Calculations on Fe on Zn's site in zinc-blende ZnS [F-43m] with HSE yield a d_min(Fe–S), q = +1 of 2.29 Å, a magnitude of the Fe displacement from its lattice site for defect charge +1 of 0.03 Å, a d_min(Fe–S), q = 0 of 2.35 Å, a magnitude of the Fe displacement from its lattice site for defect charge 0 of 0.02 Å, a d_min(Fe–S), q = -1 of 2.33 Å and a magnitude of the Fe displacement from its lattice site for defect charge -1 of 0.01 Å.